First-principles data

bond scission in SiICH3* yielding SiCH3* + I* on hexagonal MoSi2(10-11) terminated by Si atoms
functional: harmonic transition-state theory on RPBE//rev-vdW-DF2
log10(k1/s⁻¹), forward step, T = 200 °C: 10.5
log10(k1/s⁻¹), forward step, T = 300 °C: 10.9
log10(k1/s⁻¹), forward step, T = 400 °C: 11.2

SiH2* dissociation to SiH* + H* over Si-terminated HfSi(210) (lattice constants b < c < a)
functional: harmonic transition-state theory on r²SCAN+rVV10//rev-vdW-DF2
remark: the same calculation in rev-vdW-DF2 missed its lab check on barriers
log10(k1/s⁻¹), forward step, T = 200 °C: 7.4
log10(k1/s⁻¹), forward step, T = 300 °C: 8.5
log10(k1/s⁻¹), forward step, T = 400 °C: 9.2
base-10 logarithm of the per-site reverse rate constant in s⁻¹ at 300 °C and unit coverages: 11.3

the reaction PH* → H* + P* on Ni-terminated δ-Ni2Si(100) (axes b < a < c)
functional: harmonic transition-state theory on rev-vdW-DF2
remark: this method missed its lab check on barriers
log10(k1/s⁻¹), forward step, T = 200 °C: 12.7
log10(k1/s⁻¹), forward step, T = 300 °C: 12.8
log10(k1/s⁻¹), forward step, T = 400 °C: 12.9

*CH3F → *CH3 + *F over Ir(111)
functional: harmonic transition-state theory on optB88-vdW//rev-vdW-DF2
remark: the same calculation in rev-vdW-DF2 missed its lab check on barriers; only an estimate, as no saddle converged
log10(k1/s⁻¹), forward step, T = 200 °C: 0.9
log10(k1/s⁻¹), forward step, T = 300 °C: 2.7
log10(k1/s⁻¹), forward step, T = 400 °C: 4.0
base-10 logarithm of the per-site reverse rate constant in s⁻¹ at 300 °C and unit coverages: -0.4
log10 of the reaction probability per incident gas molecule at 300 °C: -9.4

AlCl_ads → Al_ads + Cl_ads on the (111) surface of copper
functional: harmonic transition-state theory on r²SCAN+rVV10//rev-vdW-DF2
remark: the same calculation in rev-vdW-DF2 missed its lab check on barriers
log10(k1/s⁻¹), forward step, T = 200 °C: 2.2
log10(k1/s⁻¹), forward step, T = 300 °C: 4.1
log10(k1/s⁻¹), forward step, T = 400 °C: 5.3
base-10 logarithm of the per-site reverse rate constant in s⁻¹ at 300 °C and unit coverages: 11.4
log10 of the reaction probability per incident gas molecule at 300 °C: 0.0

the reaction MoO2Cl2* + B* → MoO2Cl* + BCl* on Mo(321)
functional: harmonic transition-state theory on RPBE//rev-vdW-DF2
remark: only an estimate, as no saddle converged
200 °C forward rate constant per site at unit coverages, log10(k/s⁻¹): 0.6
300 °C forward rate constant per site at unit coverages, log10(k/s⁻¹): 2.9
400 °C forward rate constant per site at unit coverages, log10(k/s⁻¹): 4.5
base-10 logarithm of the per-site reverse rate constant in s⁻¹ at 300 °C and unit coverages: 3.0

surface step CH3C(CH)C(CH2)CH3* + O* → CH3C(C)C(CH2)CH3* + OH* on the (10-15) face of ruthenium
functional: harmonic transition-state theory on RPBE//rev-vdW-DF2
200 °C forward rate constant per site at unit coverages, log10(k/s⁻¹): 2.9
300 °C forward rate constant per site at unit coverages, log10(k/s⁻¹): 4.7
400 °C forward rate constant per site at unit coverages, log10(k/s⁻¹): 5.9
base-10 logarithm of the per-site reverse rate constant in s⁻¹ at 300 °C and unit coverages: 1.5

reaction Ta((CH3)3CN)(N(CH3)2)2(NH3)* → Ta((CH3)3CN)(N(CH3)2)(NH3)* + N(CH3)2* on N-terminated ε-TaN(10-11)
functional: harmonic transition-state theory on r²SCAN+rVV10//rev-vdW-DF2
remark: the same calculation in rev-vdW-DF2 missed its lab check on barriers; the barrier may be too low, as DFT didn't follow the whole path
log10(k1/s⁻¹), forward step, T = 200 °C: 7.4
log10(k1/s⁻¹), forward step, T = 300 °C: 8.6
log10(k1/s⁻¹), forward step, T = 400 °C: 9.4
base-10 logarithm of the per-site reverse rate constant in s⁻¹ at 300 °C and unit coverages: -2.3

Cl elimination from cyclo[CH(SiCl3)CHCHCHCH]* to give cyclo[CH(SiCl2)CHCHCHCH]* + Cl* on the Si-terminated (011) face of RhSi in the MnP structure (b < a < c)
functional: harmonic transition-state theory on rev-vdW-DF2
remark: this method missed its lab check on barriers
log10(k1/s⁻¹), forward step, T = 200 °C: -0.1
log10(k1/s⁻¹), forward step, T = 300 °C: 2.3
log10(k1/s⁻¹), forward step, T = 400 °C: 4.0
base-10 logarithm of the per-site reverse rate constant in s⁻¹ at 300 °C and unit coverages: -11.9
log10 of the reaction probability per incident gas molecule at 300 °C: -2.3

dissociation of adsorbed Al(CH3)Cl into adsorbed AlCl and CH3 on the Al-terminated Al3Ta(110) surface
functional: harmonic transition-state theory on rev-vdW-DF2
remark: this method missed its lab check on barriers; the saddle has no imaginary mode on a rigid slab
log10(k1/s⁻¹), forward step, T = 200 °C: 4.9
log10(k1/s⁻¹), forward step, T = 300 °C: 6.3
log10(k1/s⁻¹), forward step, T = 400 °C: 7.3
base-10 logarithm of the per-site reverse rate constant in s⁻¹ at 300 °C and unit coverages: 12.0

reaction Al(CH3CH(CH2)CH3)(N(CH3)2)* → Al(N(CH3)2)* + CH3CH(CH2)CH3* on Al/Sc-terminated Al3Sc(111)
functional: harmonic transition-state theory on rev-vdW-DF2
remark: this method missed its lab check on barriers; the barrier may be too low, as DFT didn't follow the whole path
log10(k1/s⁻¹), forward step, T = 200 °C: -2.1
log10(k1/s⁻¹), forward step, T = 300 °C: 0.4
log10(k1/s⁻¹), forward step, T = 400 °C: 2.2
base-10 logarithm of the per-site reverse rate constant in s⁻¹ at 300 °C and unit coverages: 4.9

reaction CO2* → CO* + O* on Ru/Si-terminated CsCl-type RuSi(110)
functional: harmonic transition-state theory on r²SCAN+rVV10//rev-vdW-DF2
remark: the same calculation in rev-vdW-DF2 missed its lab check on barriers
log10(k1/s⁻¹), forward step, T = 200 °C: 8.3
log10(k1/s⁻¹), forward step, T = 300 °C: 8.7
log10(k1/s⁻¹), forward step, T = 400 °C: 8.9
base-10 logarithm of the per-site reverse rate constant in s⁻¹ at 300 °C and unit coverages: -0.2
log10 of the reaction probability per incident gas molecule at 300 °C: -3.3

N2H4* → 2 NH2* on Cl-precovered Rh(111) (6.0 Cl/nm²), supercell area of 1.01 nm²
functional: harmonic transition-state theory on r²SCAN+rVV10//rev-vdW-DF2
remark: the same calculation in rev-vdW-DF2 missed its lab check on clean surfaces' barriers; the barrier may be too low, as DFT didn't follow the whole path; the slab's lower magnetic state isn't used
log10(k1/s⁻¹), forward step, T = 200 °C: 5.8
log10(k1/s⁻¹), forward step, T = 300 °C: 7.4
log10(k1/s⁻¹), forward step, T = 400 °C: 8.5
base-10 logarithm of the per-site reverse rate constant in s⁻¹ at 300 °C and unit coverages: 0.9

the reaction CH2CN* + O* → CHCN* + OH* on W(110)
functional: harmonic transition-state theory on RPBE//rev-vdW-DF2
200 °C forward rate constant per site at unit coverages, log10(k/s⁻¹): -4.7
300 °C forward rate constant per site at unit coverages, log10(k/s⁻¹): -1.7
400 °C forward rate constant per site at unit coverages, log10(k/s⁻¹): 0.5
base-10 logarithm of the per-site reverse rate constant in s⁻¹ at 300 °C and unit coverages: 8.4

formation of Al(N(CH3)2)3F* and TiF3* from Al(N(CH3)2)3* and TiF4* on the Al termination of γ-TiAl(110)
functional: harmonic transition-state theory on RPBE//rev-vdW-DF2
200 °C forward rate constant per site at unit coverages, log10(k/s⁻¹): 0.2
300 °C forward rate constant per site at unit coverages, log10(k/s⁻¹): 2.5
400 °C forward rate constant per site at unit coverages, log10(k/s⁻¹): 4.2

the reaction AlH2(Cp)* → AlH2* + (Cp)* on Al/Ir-terminated IrAl(110)
functional: harmonic transition-state theory on rev-vdW-DF2
remark: this method missed its lab check on barriers; a bond is so stretched that an adsorbate may be little more than its pieces; the barrier may be far too high, as the path may not begin at the reactant's lowest pose
log10(k1/s⁻¹), forward step, T = 200 °C: -4.5
log10(k1/s⁻¹), forward step, T = 300 °C: -1.5
log10(k1/s⁻¹), forward step, T = 400 °C: 0.6
base-10 logarithm of the per-site reverse rate constant in s⁻¹ at 300 °C and unit coverages: -0.6

elementary step Me-amd_ads + HCOOH_ads → HMe-amd_ads + HCOO_ads on the (111) facet of Ni, HMe-amd: N,N'-dimethylacetamidine, Me-amd: N,N'-dimethylacetamidinate
functional: harmonic transition-state theory on r²SCAN+rVV10//rev-vdW-DF2
remark: the same calculation in rev-vdW-DF2 missed its lab check on barriers
200 °C forward rate constant per site at unit coverages, log10(k/s⁻¹): 7.7
300 °C forward rate constant per site at unit coverages, log10(k/s⁻¹): 8.4
400 °C forward rate constant per site at unit coverages, log10(k/s⁻¹): 8.9
base-10 logarithm of the per-site reverse rate constant in s⁻¹ at 300 °C and unit coverages: 5.9

step in which adsorbed TiF4 and adsorbed H react to give adsorbed TiF3 and adsorbed HF on N/Ti-terminated TiN(100)
functional: harmonic transition-state theory on rev-vdW-DF2
remark: this method missed its lab check on barriers; freeing the products takes more than this barrier; a reactant or product has no intact minimum
200 °C forward rate constant per site at unit coverages, log10(k/s⁻¹): -10.0
300 °C forward rate constant per site at unit coverages, log10(k/s⁻¹): -5.9
400 °C forward rate constant per site at unit coverages, log10(k/s⁻¹): -3.0

reaction SiOC(CH3)(CHC(CH3)(O))* → acac* + Si* on Co/Si-terminated CoSi(100), acac: acetylacetonate
functional: harmonic transition-state theory on optB88-vdW//rev-vdW-DF2
remark: the same calculation in rev-vdW-DF2 missed its lab check on barriers
log10(k1/s⁻¹), forward step, T = 200 °C: 4.5
log10(k1/s⁻¹), forward step, T = 300 °C: 6.0
log10(k1/s⁻¹), forward step, T = 400 °C: 7.1
base-10 logarithm of the per-site reverse rate constant in s⁻¹ at 300 °C and unit coverages: 6.6

the reaction SiH2Br* → SiH2* + Br* on Si/Ti-terminated C54-TiSi2(131) (axes a < b < c)
functional: harmonic transition-state theory on optB88-vdW//rev-vdW-DF2
remark: the same calculation in rev-vdW-DF2 missed its lab check on barriers
log10(k1/s⁻¹), forward step, T = 200 °C: 12.6
log10(k1/s⁻¹), forward step, T = 300 °C: 12.6
log10(k1/s⁻¹), forward step, T = 400 °C: 12.6
base-10 logarithm of the per-site reverse rate constant in s⁻¹ at 300 °C and unit coverages: 4.9

the reaction MoNBr* → MoBr* + N* on Mo/N-terminated β-Mo2N(001)
functional: harmonic transition-state theory on optB88-vdW//rev-vdW-DF2
remark: the same calculation in rev-vdW-DF2 missed its lab check on barriers; the surface itself rearranges
log10(k1/s⁻¹), forward step, T = 200 °C: 5.2
log10(k1/s⁻¹), forward step, T = 300 °C: 6.5
log10(k1/s⁻¹), forward step, T = 400 °C: 7.5
base-10 logarithm of the per-site reverse rate constant in s⁻¹ at 300 °C and unit coverages: 10.1

COOH* → CO2* + H* on the Si-terminated Mo5Si3(110) surface
functional: harmonic transition-state theory on r²SCAN+rVV10//rev-vdW-DF2
remark: the same calculation in rev-vdW-DF2 missed its lab check on barriers
log10(k1/s⁻¹), forward step, T = 200 °C: 3.8
log10(k1/s⁻¹), forward step, T = 300 °C: 5.4
log10(k1/s⁻¹), forward step, T = 400 °C: 6.5
base-10 logarithm of the per-site reverse rate constant in s⁻¹ at 300 °C and unit coverages: 1.3

the reaction Al(C2H5)3Cl* + TiCl3* → Al(C2H5)2Cl* + Ti(C2H5)Cl3* on Al-terminated Al3Ti(110)
functional: harmonic transition-state theory on r²SCAN+rVV10//rev-vdW-DF2
remark: the same calculation in rev-vdW-DF2 missed its lab check on barriers; may include the slab's own magnetism
200 °C forward rate constant per site at unit coverages, log10(k/s⁻¹): 7.0
300 °C forward rate constant per site at unit coverages, log10(k/s⁻¹): 7.8
400 °C forward rate constant per site at unit coverages, log10(k/s⁻¹): 8.4

reaction W((CH3)3CN)* → W* + (CH3)3CN* on Si-terminated tetragonal WSi2(112)
functional: harmonic transition-state theory on r²SCAN+rVV10//rev-vdW-DF2
remark: the same calculation in rev-vdW-DF2 missed its lab check on barriers; no saddle was found on the path
log10(k1/s⁻¹), forward step, T = 200 °C: -1.6
log10(k1/s⁻¹), forward step, T = 300 °C: 0.9
log10(k1/s⁻¹), forward step, T = 400 °C: 2.6
base-10 logarithm of the per-site reverse rate constant in s⁻¹ at 300 °C and unit coverages: 10.2